First-principles data

Q: What does r²SCAN give for a neutral Li interstitial in Cs4Au2AsBi [Amm2] (32-atom cell, from the pure elements) (remark: doubtful)?
A: The formation energy is 1.03 eV.

Task: estimate the MN12-SX result for Ag2HgSiSe2Te2 [C2].
Answer: computed widest gap in the density of states around EF 0.906 eV and computed gap between the highest occupied and lowest unoccupied levels 0.906 eV

Task: estimate the GGA-PBEsol result for Ba2LaO3 (barium lanthanum oxide) [C2/m].
Answer: DOS within ~0.4 eV of EF 0.263 states/eV per atom

Task: estimate the r²SCAN result for a cadmium atom occupying a titanium lattice site in L12 TiPd3 (substitution level 1/8).
Answer: DOS within ~0.4 eV of EF 0.280 states/eV per atom

Task: estimate the GGA-PBEsol result for a (1 0 1)-oriented surface of FeAuZn intermetallic [P4/nmm] (film 11.3 angstroms in thickness).
Answer: workfunction 4.44 eV

Task: estimate the GGA-PBEsol result for AgZnPSO3 [P1].
Answer: εs 7.7

Task: estimate the GGA-PBEsol result for RaCd2P2 (radium cadmium phosphide) [P-3m1].
Answer: min. optical phonon freq. at Γ (imag. as negative) 65.51 cm⁻¹

Task: estimate the r²SCAN+rVV10 result for a (1 1 0)-oriented surface of Hf5CoZn4 intermetallic [P4/mmm] (film 4.6 angstroms in thickness) (remark: doubtful: it includes the strain energy of another functional's geometry).
Answer: γ_surf 2.10 J/m^2

Task: estimate the LDA result for a (0 1 0)-oriented surface of BaZn2Sb2 (barium zinc antimonide) [Pnma] (film 6.7 angstroms in thickness).
Answer: CBM depth below vacuum 3.37 eV

Q: What does r²SCAN+D3(BJ)-ATM give for Bi substituting for Sn in Al2SnWO8 [Cm] (1 in 4)?
A: The total magnetization of the cell is 1 Bohr magnetons and the largest atomic spin magnetic moment is 0.197 Bohr magnetons.

Task: estimate the WC result for the (111) surface of L12 Fe3Ni [Pm-3m] (8.0 Å film).
Answer: DOS within ~0.2 eV of EF 1.342 states/eV per atom, spin polarization around the Fermi energy -10.00 % and largest atomic spin magnetic moment 2.574 Bohr magnetons

Task: estimate the PET-OMat-S (machine-learned potential) result for a (10-10)-oriented surface of DyAgPb intermetallic [P6_3mc] (film 4.1 angstroms in thickness).
Answer: γ_surf 0.91 J/m^2

Q: What does rVV10 give for a 2D sheet of ScSb3Se4Te2 [Pm] (1 ML)?
A: The energy of cleavage is 0.45 J/m^2.

Task: estimate the SevenNet-l3i5 (machine-learned potential) result for a bismuth atom occupying a tin lattice site (site 4 of 5) in Sn7Ge2Si7 [P2] (substitution level 1/14).
Answer: energy of substitution 0.65 eV

Q: What does HSE give for a (10-11)-oriented surface of Li2CaAg2P2 (lithium calcium silver phosphide) [R-3m] (film 7.3 angstroms in thickness)?
A: The ionisation energy is 3.65 eV.

Q: What does HSE give for a (1 1 0)-oriented surface of HfRhNiSn intermetallic [F-43m] (film 9.0 angstroms in thickness) (remark: doubtful: it includes the strain energy of another functional's geometry)?
A: The γ_surf is 1.53 J/m^2.

Q: What does HISS give for a 2D sheet of Hf3Te2 (hafnium telluride) [I4/mmm] (1 ML)?
A: The DOS within ~0.2 eV of EF is 0.272 states/eV per atom.

Q: What does BEEF-vdW give for In3S4 (indium sulfide) [C2/m]?
A: The DOS within ~0.4 eV of EF is 0.198 states/eV per atom.

Q: What does GGA-PBEsol give for a film with its surfaces parallel to the (11-20) planes of BaAuSn intermetallic (ca. 12 Å thick, outermost tin exchanged for germanium)?
A: The workfunction is 3.30 eV.

Q: What does GGA-PBEsol give for an antimony atom occupying a tin lattice site (site 1 of 2) in Sn2Ge9Si [P3m1] (substitution level 1/8) (remark: doubtful)?
A: The energy of substitution is 0.35 eV.

Q: What does HSE give for a cobalt atom occupying a germanium lattice site in thortveitite-type In2Ge2O7 [C2/m] (substitution level 1/8)?
A: The computed widest gap in the density of states around EF is 3.086 eV, the computed gap between the highest occupied and lowest unoccupied levels is 3.086 eV, the total magnetization of the cell is 5 Bohr magnetons and the largest atomic spin magnetic moment is 3.222 Bohr magnetons.
As measured, undoped In2Ge2O7 (C2/m) has a band gap of 4.43 eV.

Q: What does optB88-vdW give for a neutral molybdenum-site vacancy in NbW3Mo2 intermetallic [P4/mmm] (supercell of 24 atoms)?
A: The DOS within ~0.4 eV of EF is 0.599 states/eV per atom.

Task: estimate the r²SCAN+D3(BJ) result for V2Se3 (vanadium selenide) [C2/m].
Answer: mean atomic volume 19.4 A^3/atom

Task: estimate the HSE result for a neutral tungsten-site vacancy (site 2 of 2) in WIr2Rh intermetallic [Amm2] (supercell of 32 atoms).
Answer: DOS within ~0.4 eV of EF 0.411 states/eV per atom